Within r²SCAN+rVV10//rev-vdW-DF2, the reaction Hacac* → acac* + H* on Al/Sc-terminated Al3Sc(111) (Hacac: acetylacetone (enol), acac: acetylacetonate) (remark: the same calculation in rev-vdW-DF2 missed its lab check) is found to have an activation barrier from the adsorbed reactant of 0.46 eV and an energy of the transition state relative to the gas-phase reactant of -1.32 eV.

Within optB88-vdW//rev-vdW-DF2, the dissociation of adsorbed CH3NHCHCH2 into adsorbed CH3NHCCH2 and H on Co(0001) (remark: the same calculation in rev-vdW-DF2 missed its lab check) is found to have an activation barrier from the adsorbed reactant of 0.54 eV and an energy of the transition state relative to the gas-phase reactant of -0.87 eV.

Within optB88-vdW//rev-vdW-DF2, the reaction SiHBr2* → SiBr2* + H* on Si-terminated Mo3Si(110) (remark: the same calculation in rev-vdW-DF2 missed its lab check) is found to have an activation barrier from the adsorbed reactant of 0.53 eV.

H transfer from adsorbed CH3O to the Si/Ti-terminated C54-TiSi2(131) surface (unit cell with a < b < c) to give HCHO* and H* was studied in rev-vdW-DF2 (remark: this method missed its lab check; the surface itself rearranges; the barrier may be too low, as DFT didn't follow the whole path), where its activation barrier from the adsorbed reactant equals 1.39 eV.

Within optB88-vdW//rev-vdW-DF2, the dissociation of adsorbed CH3C(CH)OH into adsorbed CH3C(C)OH and H on Ir(211) (remark: the same calculation in rev-vdW-DF2 missed its lab check) is found to have an activation barrier from the adsorbed reactant of 0.84 eV.

Within r²SCAN+rVV10//rev-vdW-DF2, H atom transfer from adsorbed CH3C to the Si-terminated NiSi2(111) surface, leaving CH2C* (remark: the same calculation in rev-vdW-DF2 missed its lab check) is found to have an activation barrier from the adsorbed reactant of 0.96 eV.

the dissociation of adsorbed SiClF into adsorbed SiF and Cl on Ni/Si-terminated NiSi(010) (b < a < c setting) was studied in rev-vdW-DF2 (remark: this method missed its lab check; the surface itself rearranges), where its activation barrier from the adsorbed reactant equals 0.41 eV.

the reaction Si(CH3)2(N(C(CH3)(NCH3))(CH3))* → Si(CH3)(N(C(CH3)(NCH3))(CH3))* + CH3* on Ru(0001) was studied in r²SCAN+rVV10//rev-vdW-DF2 (remark: the same calculation in rev-vdW-DF2 missed its lab check), where its activation barrier from the adsorbed reactant equals 0.41 eV.

SiF3N(CH3)2* decomposition to N(CH3)2* + SiF3* on an Si-terminated IrSi(011) slab with axes labelled so that b < a < c was studied in rev-vdW-DF2 (remark: this method missed its lab check), where its activation barrier from the adsorbed reactant equals 0.21 eV and its energy of the transition state relative to the gas-phase reactant equals -0.77 eV.

Within optB88-vdW//rev-vdW-DF2, *HCO → *CO + *H on the Co/Si-terminated CoSi(100) facet (remark: the same calculation in rev-vdW-DF2 missed its lab check; the saddle is mainly another motion than the bond's breaking) is found to have an activation barrier from the adsorbed reactant of 0.47 eV.

H transfer from adsorbed SiH3OC(CH3)(CHC(CH3)(O)) to the Si-terminated (011) surface of MnP-type RhSi (lattice constants b < a < c) to form SiH2OC(CH3)(CHC(CH3)(O))* and H* was studied in r²SCAN+rVV10//rev-vdW-DF2 (remark: the same calculation in rev-vdW-DF2 missed its lab check; a lower, chelated state may have been missed; the saddle is mainly another motion than the bond's breaking), where its activation barrier from the adsorbed reactant equals 0.07 eV.

Within RPBE//rev-vdW-DF2, the dissociation of adsorbed CNH2 into adsorbed CNH and H on Cu(111) is found to have an activation barrier from the adsorbed reactant of 1.63 eV.

Within optB88-vdW//rev-vdW-DF2, the reaction SiH3Cl* → SiH3* + Cl* on Si-terminated tetragonal MoSi2(112) precovered with 16.9 Si per nm² (1.24 nm² cell) (remark: the same calculation in rev-vdW-DF2 missed its lab check on clean surfaces' barriers; the surface itself rearranges; the layer rearranges into a lower form than its reference; the layer has a lower arrangement that the search missed; counts from the reactant's rearranged layer) is found to have an activation barrier from the adsorbed reactant of 0.69 eV and a reverse activation barrier from the separately adsorbed products of 2.04 eV.

Within rev-vdW-DF2, the reaction Ti(C2H5)CpCl2* → Ti(C2H4)CpCl2* + H* on Al-terminated Al3Ti(110) (remark: this method missed its lab check; a bond is so stretched that an adsorbate may be little more than its pieces; the barrier may be too low, as DFT didn't follow the whole path; the barrier may be far too high, as the path may not begin at the reactant's lowest pose) is found to have an activation barrier from the adsorbed reactant of 0.88 eV.

Within rev-vdW-DF2, dissociation of adsorbed CN into C and N adatoms on the Si-terminated CoSi2(111) surface (remark: this method missed its lab check; a much lower path may exist) is found to have an activation barrier from the adsorbed reactant of 2.29 eV.

the reaction Ti(CH3CH(CH3)O)2(NH2)* → Ti(CH3CH(CH3)OH)(CH3CH(CH3)O)(NH)* on N/Ti-terminated TiN(100) was studied in RPBE//rev-vdW-DF2, where its activation barrier from the adsorbed reactant equals 1.53 eV.

HCOOH* → HCO* + OH* on Mo(110) precovered with 7.1 F atoms/nm² (1.12 nm² cell) was studied in RPBE//rev-vdW-DF2 (remark: the layer rearranges into a higher form than its reference, and a lower one may exist; the barrier may be too high, as the path starts above the reactants' lowest state), where its activation barrier from the adsorbed reactant equals 0.40 eV and its reverse activation barrier from the separately adsorbed products equals 1.50 eV.

Within RPBE//rev-vdW-DF2, cleavage of C2H5* into CH3* and CH2* on δ-Ni2Si(100) terminated by Ni (axis convention b < a < c) is found to have an activation barrier from the adsorbed reactant of 1.01 eV.

Within r²SCAN+rVV10//rev-vdW-DF2, Ni(111): SiHOC(CH3)(CHC(CH3)(O))* -> SiOC(CH3)(CHC(CH3)(O))* + H* (remark: the same calculation in rev-vdW-DF2 missed its lab check) is found to have an activation barrier from the adsorbed reactant of 0.55 eV.

Within RPBE//rev-vdW-DF2, the reaction Rh(acac)(cod)* → Rh(cyclo[CH2CH2CHCHCH2CHCHCH])(acac)* + H* on Rh(211) (acac: acetylacetonate, cod: 1,5-cyclooctadiene) is found to have an activation barrier from the adsorbed reactant of 1.21 eV and an energy of the transition state relative to the gas-phase reactant of 1.31 eV.

Within RPBE//rev-vdW-DF2, fluorine transfer from adsorbed Ta(NH3)F3 to the N-terminated ε-TaN(10-11) surface to form adsorbed Ta(NH3)F2 (remark: the barrier may be too low, as DFT didn't follow the whole path) is found to have an activation barrier from the adsorbed reactant of 0.02 eV.

Within r²SCAN+rVV10//rev-vdW-DF2, the reaction Mo((CH3)3CN)2(N(CH3)2)2(NH2)* → Mo((CH3)3CN)2(HN(CH3)2)(N(CH3)2)(NH)* on Mo/N-terminated β-Mo2N(001) (remark: the same calculation in rev-vdW-DF2 missed its lab check; the program warned about an electronic state; a much lower path may exist) is found to have an activation barrier from the adsorbed reactant of 2.40 eV.

H atom transfer from adsorbed CH3CH2CH2CH3 to the Si-terminated NbSi2(10-12) surface, leaving CH3CH2CH2CH2* was studied in rev-vdW-DF2 (remark: this method missed its lab check; the surface itself rearranges), where its activation barrier from the adsorbed reactant equals 1.20 eV and its energy of the transition state relative to the gas-phase reactant equals 0.80 eV.

Within optB88-vdW//rev-vdW-DF2, hydrogen transfer from adsorbed CH3CHC to the Si-terminated HfSi(210) surface (b < c < a setting) to form adsorbed CH2CHC (remark: the same calculation in rev-vdW-DF2 missed its lab check) is found to have an activation barrier from the adsorbed reactant of 0.64 eV.